Calculated properties

| Compound | Space group | System | Method | Remark | Surface energy per unit area [J m⁻²] |
|---|---|---|---|---|---|
| BiNbReO6 | Pc | (11-2) surface | r²SCAN | may be polar | 0.8 |
| α-NiS | P63/mmc | (11-20) surface | r²SCAN | - | 1.0 |